Computed values

According to DFT (PBEsol), the (112̄0) facet of BeCd₃S₂Te₂ (R3m, #160) (10.5 Å film) has a surface energy γ of 0.27 J/m^2.

According to DFT-LDA, the (101̄1) facet of Ag₂Cu₂In (R3̄m, #166) (10.0 Å film) (remark: doubtful: it includes the strain energy of another functional's geometry) has a surface energy γ of 0.83 J/m^2.

According to MACE-MPA-0 (machine-learned potential), the (0001) facet of Sc₂Hf₂Zr (R3̄m, #166) (13.0 Å film) has a surface energy γ of 1.67 J/m^2.

According to HSE06 hybrid DFT, the (112̄0) facet of MgAgCl₃ (R3̄, #148) (13.0 Å film) has a surface energy γ of 0.17 J/m^2.

According to SG4, the (100) surface of Sc2Pd2Ge (C2/c) (8.5 Å film) (remark: doubtful: it includes the strain energy of another functional's geometry) has a surface energy γ of 1.66 J/m^2.

At the PET-MAD-S 1.6 (machine-learned potential) level, the (100) surface of CsGaSe2 (C2/c) (10.5 Å film) shows a surface energy γ of 0.23 J/m^2.

According to DFT (PBEsol), the (112̄0) facet of CdGeTeO₆ (P312, #149) (10.1 Å film) has a surface energy γ of 1.34 J/m^2.

According to EAM (force field), the (001) facet of TaPt₄ (I4/m, #87) (11.7 Å film) has a surface energy γ of 1.99 J/m^2.

At the r²SCAN+D3(BJ)-ATM level, the (010) facet of In₃Ga₂P₂As₃ (Cm, #8) (8.2 Å film) shows a surface energy γ of 0.74 J/m^2.

According to HSE06 hybrid DFT, the (100) facet of Ca₂LaIr (Pnma, #62) (11.3 Å film) (remark: doubtful: it includes the strain energy of another functional's geometry) has a surface energy γ of 0.83 J/m^2.

At the r²SCAN+D4+SOC level, the (010) facet of GaAlAsSb (Pmm2, #25) (18.8 Å film) (remark: doubtful: it includes the strain energy of another functional's geometry) shows a surface energy γ of 0.76 J/m^2.

At the PET-OMAD-S+D3(BJ) (machine-learned potential) level, the (112̄0) facet of CaMg₂PBi (P3m1, #156) (4.5 Å film) shows a surface energy γ of 0.88 J/m^2.

According to SOGGA, the (110) facet of MgZr₂Ti (P4/mmm, #123) (4.3 Å film) (remark: doubtful: it includes the strain energy of another functional's geometry) has a surface energy γ of 1.59 J/m^2.

According to DFT-LDA, the (101̄0) facet of MnCoGe (P6₃/mmc, #194) (13.9 Å film) (remark: doubtful: it includes the strain energy of another functional's geometry) has a surface energy γ of 2.50 J/m^2.

According to HISS, the (100) facet of MoGeSi (P4/nmm, #129) (8.5 Å film) (remark: doubtful: it includes the strain energy of another functional's geometry) has a surface energy γ of 2.36 J/m^2.

At the DFT (PBEsol) level, the (010) surface of Zr3Ti2TaN6 (C2/m) (4.7 Å film) shows a surface energy γ of 2.76 J/m^2.

According to r²SCAN+SOC, the (112̄0) facet of BaSbAs (P3m1, #156) (7.2 Å film) (remark: doubtful: it includes the strain energy of another functional's geometry) has a surface energy γ of 0.33 J/m^2.

According to r²SCAN+SOC, the (110) surface of ScHf4Rh5 (P4/mmm) (6.9 Å film) (remark: doubtful: it includes the strain energy of another functional's geometry) has a surface energy γ of 1.63 J/m^2.

According to MS1, the (112̄0) facet of Pb₂CdSeTe₂ (P3m1, #156) (8.7 Å film) (remark: doubtful: it includes the strain energy of another functional's geometry) has a surface energy γ of 0.16 J/m^2.

At the HSEsol+SOC level, the (100) facet of MoPt₂ (Immm, #71) (8.2 Å film) (remark: doubtful: it includes the strain energy of another functional's geometry) shows a surface energy γ of 2.87 J/m^2.

According to r2SCAN meta-GGA, the (110) facet of Zr₄Al (I4/m, #87) (14.9 Å film) has a surface energy γ of 2.07 J/m^2.

At the r2SCAN meta-GGA level, the (100) facet of Cs₂CuAuBr₆ (I4/mmm, #139) (7.5 Å film) shows a surface energy γ of 0.13 J/m^2.

At the MS-PBEl level, the (101̄1) facet of CaMg₃ (P6₃/mmc, #194) (7.9 Å film) (remark: doubtful: it includes the strain energy of another functional's geometry) shows a surface energy γ of 0.62 J/m^2.

At the EAM (force field) level, the (110) facet of Zr₂Al₃ (P4/m, #83) (9.4 Å film) shows a surface energy γ of 1.32 J/m^2.

At the PET-OMat-S (machine-learned potential) level, the (110) facet of Nb₂WMo (P4/mmm, #123) (6.8 Å film) shows a surface energy γ of 2.65 J/m^2.

According to CHGNet 0.3.0 (machine-learned potential), the (010) facet of Cr₄Ni (Fmmm, #69) (5.8 Å film) has a surface energy γ of 2.22 J/m^2.

At the r²SCAN+SOC level, the (110) facet of Mg₂SeTe (P4/mmm, #123) (14.3 Å film) (remark: doubtful: it includes the strain energy of another functional's geometry) shows a surface energy γ of 0.23 J/m^2.

According to rev-vdW-DF2, the (112̄0) facet of CsPdO₆I (P312, #149) (10.3 Å film) (remark: doubtful: it includes the strain energy of another functional's geometry) has a surface energy γ of 1.06 J/m^2.

According to HSE12s+SOC, the (010) facet of double perovskite Sr₂LuBiO₆ (5.9 Å film) (remark: doubtful: it includes the strain energy of another functional's geometry) has a surface energy γ of 1.14 J/m^2.

At the HSE06 hybrid DFT level, the (110) surface of AuAg4Sn (Amm2) (7.7 Å film) (remark: doubtful: it includes the strain energy of another functional's geometry) shows a surface energy γ of 0.61 J/m^2.

At the r2SCAN meta-GGA level, the (001) facet of BiAlO₃ (Pcca, #54) (19.6 Å film) shows a surface energy γ of 1.71 J/m^2.

According to DFT (PBEsol), the (010) facet of LaNb₂O₆ (C2/m, #12) (8.1 Å film) has a surface energy γ of 0.82 J/m^2.